Simulation summary

Task: estimate the DFT-r2SCAN result for Zn-site Ir in zincblende zinc monoselenide.
Answer: Bader charge of the Ir atom in charge state +2 0.32 e, Bader charge of the Ir atom in charge state 0 0.25 e and Bader charge of the Ir atom in charge state -1 0.01 e